DFT results

| Formula | Space group | Case | Functional | Result |
|---|---|---|---|---|
| RbNaTeCl6 | P312 | -2.4% uniaxial strain along [1-100] | r2SCAN+D3(BJ) | strain-induced change in total energy 0.469 meV atom⁻¹; uniaxial stress (tension positive) -0.199 GPa |
| Au2HPS4 | P1 | +3% biaxial strain in the (001) plane | r2SCAN | strain-induced change in total energy 1.613 meV atom⁻¹; average in-plane stress (tensile positive) 0.330 GPa |